{"formula": "manganese metastannate (MnSnO3)", "sg": "R3c, no. 161", "xc": "PBE", "largest local spin magnetic moment μ_spin [μ_B]": 4.348}
{"formula": "Bi2NClI2", "sg": "P-4m2", "xc": "r2SCAN+D4", "average DOS within approximately ±0.2 eV of the Fermi level [states/eV per atom]": 0.185}
{"formula": "Pb3O4", "sg": "P42/mbc", "case": "-1% uniaxial strain along [100]", "xc": "PBEsol", "theoretical minimum direct energy gap [eV]": 1.263}
{"formula": "BaHgO2", "sg": "R-3m, no. 166", "case": "uniaxially strained by +2.4% along [1-100]", "xc": "LDA", "strain energy [meV atom⁻¹]": 1.494, "uniaxial stress (+ tensile, − compressive) [GPa]": 0.950}
{"formula": "ordered ZrSn0.5Si0.5O4", "sg": "Pmmm, no. 47", "xc": "SevenNet-0 (machine-learned potential)", "modulus of rigidity (Hill average) [GPa]": 86.40, "isotropic Young's modulus in the Voigt–Reuss–Hill (VRH) scheme [GPa]": 227.9, "Poisson's ratio from the Hill-averaged bulk and shear moduli": 0.319, "speed of sound (longitudinal, polycrystalline) [km s⁻¹]": 7.792, "shear sound speed (polycrystalline) [km s⁻¹]": 4.019, "θD from elastic constants [K]": 588.0}
{"formula": "B2 AlRu", "sg": "Pm-3m", "case": "-1% uniaxial strain along [111]", "xc": "PBEsol", "remark": "without LO-TO splitting", "highest optical phonon frequency at Γ [cm-1]": 338}
{"formula": "NaLiY2S4", "sg": "Cm", "xc": "mBJ", "direction-averaged hole mass mh (harmonic mean) [mₑ]": 0.775}
{"formula": "vanadium mononitride (VN)", "sg": "P63mc, no. 186", "xc": "PET-MAD-S 1.6 (machine-learned potential)", "lowest Γ-point phonon frequency excluding acoustic modes (imaginary reported as negative) [cm-1]": 146.6}
{"formula": "ordered InP0.375As0.625", "sg": "Pm, no. 6", "xc": "GFN1-xTB (tight binding)", "remark": "without LO-TO splitting", "highest optical phonon frequency at Γ [cm-1]": 338}
{"formula": "MgZn5O6", "sg": "P3m1", "case": "+3% biaxial strain in the (10-10) plane", "xc": "PBEsol", "strain energy [meV atom⁻¹]": 12.02, "average in-plane stress (σxx + σyy)/2 (tensile > 0) [GPa]": 5.533}
{"formula": "FeNiB2", "sg": "I41md, no. 109", "xc": "PBEsol", "mass density [g/cc]": 7.282, "mean nearest-neighbor separation [Å]": 1.933}
{"formula": "Hf5CN4", "sg": "R-3m", "case": "+1.5% biaxial strain in the (0001) plane", "xc": "LDA", "relative change in the (0001) interplanar spacing [%]": -1.144}